First-principles data

At the HISS level, a single oxygen vacancy near the interface between (100)-oriented orthorhombic Hf0.5Zr0.5O2 and the amorphous Al2O3 beneath it (distance to interface 2 = 1.9 Å, in a-Al2O3, Al coordination number 3) (remark: one site in one model; shallow levels aren't counted; a lower structure may be missing) shows a stable charge with the Fermi level at the VBM of orthorhombic Hf0.5Zr0.5O2 of 2 e and a stable charge with the Fermi level at the CBM of orthorhombic Hf0.5Zr0.5O2 of 0.00 e.

According to HSE06, an O vacancy with added 2 H near the interface of orthorhombic Hf0.5Zr0.5O2(100) on amorphous SiO2 (3.0 Å into the orthorhombic Hf0.5Zr0.5O2 from interface 1) (remark: one site in one model; shallow levels aren't counted; the passivant doesn't stay bonded at the defect; a nearby site is lower; a lower state of another sort isn't counted; its depth differs with its charge) has a stable charge with the Fermi level at the VBM of orthorhombic Hf0.5Zr0.5O2 of 4 e and a stable charge with the Fermi level at the CBM of orthorhombic Hf0.5Zr0.5O2 of -2 e.